Calculated properties

Q: What does HSE06 on r2SCAN geometries give for Co migration by the interstitial mechanism in Ti2AlN [P63/mmc] (remark: not checked against measurements; a hybrid on so coarse a k-mesh is unreliable in a metal)?
A: The E_m in the (001) plane is 0.43 eV.

Task: estimate the DFT (r2SCAN) result for an O atom (bonded to 2 Ga and 1 Zn; 2.46 Å from the defect) at interstitial H (charge -1; as H on metal; nearest metals Zn at 1.6 Å, Ga at 1.9 Å, Zn at 2.7 Å, Zn at 3.0 Å and Zn at 3.6 Å) in glassy InGaZnO4 (remark: such values missed their lab check; a learned potential made the glass; usually not the lowest form at this charge).
Answer: NQCC C_Q for ¹⁷O 3.39 MHz and electric-field-gradient (EFG) asymmetry η 0.71

Task: estimate the PBE0-D3(BJ)//ωB97X-D3(BJ) result for the gas-phase dissociative electron attachment e⁻ + SiCl2(SMe2) → SiCl(SMe2) + Cl⁻ (remark: not checked against measurements).
Answer: 0 K thermochemical threshold energy 0.69 eV

Task: estimate the DFT (r2SCAN) result for interstitial oxygen (O_i) in corundum (aluminum oxide) (net spin 2 μB at charge +2 and 1 μB at charge +1) (remark: the same atoms are lower as another defect; the spin is unsure; one charge would lose its carrier to a band; such values missed their lab check).
Answer: effective harmonic phonon energy of the q = +2 potential energy curve in the +2/+1 configuration coordinate diagram 42 meV, relaxation energy in charge state +1, from the equilibrium geometry of charge state +2 0.99 eV, Huang–Rhys factor for lattice relaxation after the charge-state change +2 → +1, evaluated in charge state +1 13, effective harmonic phonon energy of the q = +1 potential energy curve in the +2/+1 configuration coordinate diagram 61 meV and emission FWHM at 0 K for electron capture in charge state +2 0.70 eV

Task: estimate the DFT (r2SCAN) result for N on Si's site next to interstitial N in diamond cubic Si [Fd-3m] (charge 0, C2 symmetry).
Answer: average N–Si bond length (3 bonds) for the second of the defect's two N atoms (64-site supercell, single k-point) 1.798 Å, mean separation of one of the defect's two nitrogen atoms from 3 neighbouring silicon atoms in a cell of 64 lattice sites sampled at one k-point 1.799 Å and net spin magnetic moment 0 μB

Task: estimate the r2SCAN+rVV10 result for the reaction HCOOH → O2CH* + H* (by O-H scission, opening one of the surface's Si-O bonds) on OH-terminated amorphous SiO2 (4.1 OH nm⁻²) (1.45 nm² cell) (remark: this method missed its lab check on barriers; a lower path may exist; one patch of a glass that a learned potential made; the slab has a lower form).
Answer: E_TS − E_IS, with the adsorbed state as initial state (IS) 1.19 eV and energy of the transition state with respect to the separated reactants 0.28 eV

Q: What does a collision-limit estimate on ωB97M-V//PBE0-D3(BJ) with Lindemann falloff give for the gas-phase reaction CH2CHNCH2 → CH2CH + CH2N (remark: not checked against measurements)?
A: The log10 of an upper bound on the rate constant in s⁻¹ at 300 °C, in 100 Pa of N2 is -14.6.

Task: estimate the r2SCAN-D4//ωB97X-D3(BJ) result for the gas-phase dissociative electron attachment e⁻ + HfH2F2 → HfHF2 + H⁻ (remark: not checked against measurements).
Answer: 0 K thermochemical threshold energy 2.64 eV

Q: What does TASK on r2SCAN+rVV10 geometries give for a ferroelectric Pca2_1 ZrO2(001) film sandwiched between Al(111) electrodes under short-circuit conditions (8 cation planes thick, fcc Al strained to fit the film, abrupt single-domain model, polarization counted from cubic fluorite) (remark: not checked against measurements; the electrode is strained by up to 6.5%)?
A: The out-of-plane internal field E_int in the film (positive if parallel to the polarization) is 0.8 MV/cm.

Q: What does r2SCAN+rVV10 give for a free-standing (011) film of 8 cation layers cut from polar orthorhombic (Pca21) ZrO2 (polar axis c, with 2 H2O taken up on each face and 1 × (H⁺ taken off on the positive face and H⁺ added on the negative face) per 38 Å² cell) (remark: not checked against measurements)?
A: The mean Bader charge of the cations in cation layer 1 from the face the polarization points toward is 2.65 e, the mean Bader charge of the cations in cation layer 2 from the face the polarization points toward is 2.68 e, the mean Bader charge of the cations in cation layer 3 from the face the polarization points toward is 2.68 e, the mean Bader charge of the cations in cation layer 4 from the face the polarization points toward is 2.68 e, the mean Bader charge of the cations in cation layer 5 from the face the polarization points toward is 2.68 e and the mean Bader charge of the cations in cation layer 6 from the face the polarization points toward is 2.68 e.

Task: estimate the transition-state theory on rev-vdW-DF2//r2SCAN+rVV10 result for the reaction [C5H7O2]* + HfCp(NMe2)3 → NMe2* + [C5H7O2]Hf(C5H5)(NMe2)2* (HfCp(NMe2)3 = (cyclopentadienyl)tris(dimethylamido)hafnium) at a full inhibitor layer of acetylacetone (enol) (bound by Hacac → C5H7O2* + ½ H2; 2.7 per nm²) on clean (111) surface of copper (1.48 nm² cell, gas at 10 Pa) (remark: not checked against measurements; a product has no bond to the surface, and might desorb; an unconfirmed saddle; with estimated vibrations).
Answer: log10 of the site-normalized net reaction rate in s⁻¹ at 150 °C, with competing channels neglected -14.3, log10 of the site-normalized net reaction rate in s⁻¹ at 250 °C, with competing channels neglected -12.1 and log10 of the site-normalized net reaction rate in s⁻¹ at 350 °C, with competing channels neglected -10.5

Task: estimate the hybrid DFT (HSE06) result for the ferroelectric orthorhombic phase of HfO2 with 50% Zr on cation sites, the dopants filling neighbouring cation layers perpendicular to [010] one after another (stress-free, Hf16Zr16O64 cell, single domain, axis 1 the long one and 3 along the polarization as counted from fluorite) (remark: not checked against measurements).
Answer: piezo coefficient d33 -1.7 pm/V, piezo coefficient d31 -4.0 pm/V, piezo coefficient d32 -1.9 pm/V, piezo coefficient d15 -3.5 pm/V, piezo coefficient d24 6.2 pm/V and d33,f (clamped film, along c) -3.32 pm/V

Q: What does scalar-relativistic r2SCAN give for an isolated neutral Co–Se atom pair (lowest electronic state found, classical scattering by the repulsive part of the potential, Co striking Se at rest, by laboratory energy) (remark: not checked against measurements)?
A: The nuclear stopping cross section at 175 eV is 308 eV Å², the nuclear stopping cross section at 524 eV is 592 eV Å², the nuclear stopping cross section at 1746 eV is 1070 eV Å² and the nuclear stopping cross section at 5239 eV is 1620 eV Å².

Task: estimate the rev-vdW-DF2//r2SCAN+rVV10 result for the reaction H* + H* → H2(g) (recombinative desorption) at neighbouring atoms of two dimers in one row (Ge-H and Ge-H) on otherwise clean Si(001)-2×1, with its top two layers of Ge (2.36 nm² cell) (remark: r2SCAN+rVV10 missed its lab check on barriers; the reference surface relaxed to a lower form).
Answer: activation barrier 1.18 eV and reverse reaction barrier relative to the adsorbed product state 0.67 eV

Task: estimate the PBE0-D3(BJ)//ωB97X-D3(BJ) result for the gas-phase EI fragmentation MnS2 + e⁻ → [MnS]⁺ + S + 2e⁻ (remark: not checked against measurements).
Answer: 0 K thermochemical threshold energy 10.99 eV

Task: estimate the DFT (r2SCAN) result for the carbon-lithium pair (C_O–Li_i) in monoclinic hafnia (in its lowest form at each charge) (remark: not checked against measurements).
Answer: relaxation volume for q = +1, E_F at the VBM 9.9 Å^3, relaxation volume ΔV_rel of the +1 charge state, Fermi energy at the conduction band edge 10.8 Å^3, biaxial strain coefficient of the formation energy ((001) plane, tensile strain positive) in charge state +1, Fermi energy at the valence-band maximum -37 meV/% and first derivative of the defect formation energy with respect to tensile strain, [100] uniaxial stress, q = +1, Fermi level pinned at the top of the valence band 25 meV/%

Task: estimate the ωB97M-V//ωB97X-D3(BJ) result for the gas-phase dissociation Sn(NEtMe)3⁺ → Sn(NEtMe)2 + NEtMe⁺ (rearranged) (remark: not checked against measurements; the ion is at best metastable).
Answer: reaction energy for dissociation at 0 K -0.11 eV

Task: estimate the r2SCAN on r2SCAN+rVV10 geometries result for a surface Mo atom (bonded to 10 Mo, and to Si and C of the adsorbate; 0.1 Å above the adsorbate-free surface's top heavy atom) beside the adsorbed product of the step SiMe3* → SiMe2* + Me* (earlier: SiMe3(NMe2) dissociates at its bond to NMe2) on pristine molybdenum (110) substrate (coverage 0.89 per nm²) (remark: the product may have lower forms).
Answer: ground-state q_Bader(Mo) 0.12 e and Q_Bader of Mo (final state, incl. core-hole charge) -0.33 e

Q: What does DFT (r2SCAN) give for an O atom (bonded to 2 In, 1 Ga and 1 Zn; 3.92 Å from the defect) at interstitial H (charge +1; as a hydroxyl; nearest metals Zn at 2.3 Å, In at 2.6 Å, In at 2.6 Å, Zn at 2.6 Å and In at 3.0 Å) in amorphous multicomponent oxide with In, Ga and Zn cations in a mole ratio of 4:2:3 (remark: such values missed their lab check; a learned potential made the glass; the structure isn't a minimum in HSE06; includes a lasting rearrangement of the glass)?
A: The NQCC C_Q for ¹⁷O is 3.33 MHz and the electric-field-gradient (EFG) asymmetry η is 0.65.

Q: What does PBEsol + non-self-consistent spin-orbit coupling on rescaled r2SCAN geometries give for a freestanding 3.13 nm thick membrane with (001) surface orientation, made of molybdenum disilicide [I4/mmm] (24 atomic layers, both faces Si-terminated and cut 1.29 Å above the next Mo layer, 300 K, current along [110]) (remark: not checked against measurements)?
A: The G_ball/W is 7.63 G₀/nm, the specific ballistic conductance G_b/A is 0.189 ×10¹⁵ S/m², the per-area ballistic conductance ratio (G/A)/(G/A)_bulk is 1.57 and the electrical conductivity normalized to the bulk value for the same constant relaxation time is 1.28.

Q: What does LAK give for N-for-O substitution in a monoclinic ZrO2(010) stack with TiN(001) electrodes on both sides and 5.5 extra O per nm² (0.7 Å from the electrode's outer plane at interface 1, at a site bonded to 1 Ti + 2 Zr, 9.2×10¹³ per cm²) (remark: one site in one model; the defect moves or rebonds away from this site; includes another atom's leaving its site; includes a wider rearrangement of the stack; only its sign was checked against measurements)?
A: The change in electron barrier height, ΔΦ_B,n (positive = higher EWF) is 0.02 eV.

Task: estimate the ωB97M-V//ωB97X-D3(BJ) result for gaseous Hf(MeCp)Me(OMe)⁺ (cation of: methoxo(methyl)(methylcyclopentadienyl)hafnium).
Answer: multiplicity of the most stable spin state 1

Q: What does r2SCAN with HSE06 band edges give for a chlorine interstitial defect (Cl_i) in alpha-gallium(III) nitride (in the growth that favours it most, with chemical potentials relative to the elements of -1.69 eV for Cl) (remark: a lower state may be missing; not checked against measurements)?
A: The formation energy E_f of the defect with charge +1 for a Fermi level at the top of the valence band is 6.00 eV, the formation energy E_f of the defect with charge -1 for a Fermi level at the top of the valence band is 11.27 eV and the defect formation energy with E_F halfway between the VBM and CBM is 7.61 eV.

Q: What does DFT (r2SCAN) give for an O atom (bonded to 2 In and 1 Ga; 3.20 Å from the defect) at an O vacancy (charge 0; the missing O was bonded to 1 In and 3 Ga; nearest metals In at 1.5 Å, Ga at 1.6 Å, Ga at 2.7 Å, Ga at 2.7 Å and Ga at 3.1 Å) in amorphous ternary oxide containing indium and gallium in a mole ratio of 1 to 1 (remark: not checked against measurements; a learned potential made the glass; includes a lasting rearrangement of the glass; with the core hole its sign may differ)?
A: The initial-state O 1s core-level shift (CLS) from the mean O binding energy in the defect-free film is 0.30 eV and the initial-state ΔBE(O 1s) vs. the same atom without the defect is 0.15 eV.